Formula & Space group & System & Method & Volume [Å^3/atom] \\
\hline
double perovskite Ba2O6ScTa & - & - & PET-OMAD-S (machine-learned potential) & 14 \\
InS2Se & P1, no. 1 & - & r2SCAN+D3(BJ) & 26 \\
CaCu2Se4Si & I-42m, no. 121 & - & DFT-r2SCAN & 23 \\
Ag2Br3Cl2Cs3 & I4/mmm, no. 139 & -2% uniaxial strain along [110] & CHGNet 0.3.0 (machine-learned potential) & 39 \\
CoPt4Ni & P4/mmm & - & HISS & 14 \\
AgNi2Zn & Fm-3m, no. 225 & at 16 GPa & CHGNet 0.3.0 (machine-learned potential) & 12 \\
GaInLu2N4 & Amm2, no. 38 & - & r2SCAN+D3(BJ)-ATM & 15 \\
CuPt-ordered GaAs0.5Sb0.5 & R3m, no. 160 & - & DFT (LDA) & 25 \\
Cu2Ga2SeTe3 & C2, no. 5 & - & DFT-PBEsol & 25 \\
Mo3NbRu4 & P-6m2, no. 187 & - & DFT-HSE06 & 15 \\
LiAlI4 & I-4 & -1.5% biaxial strain in the (100) plane & Hartree-Fock+SOC & 51 \\
PtAg2Cu4 & I4/mmm & - & DFT-PBEsol & 15 \\
Na6OTe2 & Fm-3m & - & DFT-HSE06 & 25 \\
Cl4CsIn2Tl & P2/m, no. 10 & - & AM05 & 35 \\
Ge3S2Se & Immm & - & MS1 & 21 \\
Ni3PdV2 & Pmm2, no. 25 & - & OFR2 & 12 \\